Computed values

zinc-blende BP / PET-OMat (a learned potential that was trained on PBE), at its own relaxed structure and not DFT's / heat of formation: -0.42 eV per atom [experiment: formation enthalpy = -115.5 kJ/mol (cubic, 298 K)]